DFT results

Sc2Se3 (Fddd) | diffusion Monte Carlo on cohesion (with LDA's fixed nodes) | DMC atomization energy per atom: 4.96 eV per atom [measured: cohesive energy 4.91 eV per atom (heats of formation)]
triclinic Rb3Y4Sb3S12 (P-1) | diffusion Monte Carlo on cohesion (with LDA's fixed nodes) | DMC atomization energy per atom: 4.34 eV per atom
trigonal caesium hexafluorozirconate (P-3m1) | diffusion Monte Carlo on cohesion (with LDA's fixed nodes) | DMC atomization energy per atom: 5.18 eV per atom
anti-Ruddlesden–Popper Ca4As2O (I4/mmm) | diffusion Monte Carlo on cohesion (with LDA's fixed nodes) | DMC atomization energy per atom: 4.07 eV per atom
trigonal diarsenic triselenide (P-3m1) | diffusion Monte Carlo on cohesion (with LDA's fixed nodes) | DMC atomization energy per atom: 2.70 eV per atom [measured: As2Se3 (phase not stated): cohesive energy 2.93 eV per atom (heats of formation)]
trigonal NaLiSiF6 (P321) | diffusion Monte Carlo on cohesion (with LDA's fixed nodes) | DMC atomization energy per atom: 4.84 eV per atom
triclinic chloryl fluoride (P1) | diffusion Monte Carlo on cohesion (with LDA's fixed nodes) | DMC atomization energy per atom: 1.96 eV per atom
trigonal silicon(IV) oxide (P3121) | diffusion Monte Carlo on cohesion (with LDA's fixed nodes) | DMC atomization energy per atom: 6.46 eV per atom [measured: SiO2 (phase not stated): cohesive energy 1864.9 kJ/mol (standard enthalpy of atomization)]